First-principles data

Crystal, System, Theory, Remark, Result
amorphous O₆₀Y₄₀, "gallium-on-yttrium substitution, site average", HSE06, this method failed its lab check; a learned potential made the glass; the carrier often lies away from the defect, E(+1/0) - E_VBM 0.92 eV; E_CBM - E(+1/0) 4.28 eV
amorphous O₆₆.₆₇Si₃₃.₃₃, "nitrogen-on-oxygen substitution, site average", r2SCAN, the same calculation in HSE06 failed its lab check; a learned potential made the glass, E(+1/0) - E_VBM 0.34 eV; E(0/-1) - E_VBM 2.98 eV
amorphous Al2O3, "P on Al's site, mean over sites", r2SCAN, the same calculation in HSE06 failed its lab check; a learned potential made the glass, E(+2/+1) - E_VBM 3.02 eV; E(+1/0) - E_VBM 1.50 eV; E(0/-1) - E_VBM 4.32 eV; E(+2/0) - E_VBM 2.26 eV
amorphous La2O3, "Cd on La's site, mean over sites", HSE06, this method failed its lab check; a learned potential made the glass, E(0/-1) - E_VBM 0.94 eV; E_CBM - E(0/-1) 3.81 eV